Calculated properties

crystal	symmetry	case	functional	conductivity mass with 10²⁰ electrons per cm³ at 600 K [mₑ]	complexity factor with 10²⁰ electrons per cm³ at 600 K	peak power factor with electrons at 600 K for 10 fs along the best axis [μW/(cm K²)]	conductivity mass with 10²⁰ holes per cm³ at 600 K [mₑ]	complexity factor with 10²⁰ holes per cm³ at 600 K	peak power factor with holes at 600 K for 10 fs along the best axis [μW/(cm K²)]
RhCuK₂Cl₆	R3̄	temperature: 600, doping: 20	r2SCAN	0.70	3.1	32.2	1.22	5.4	55.6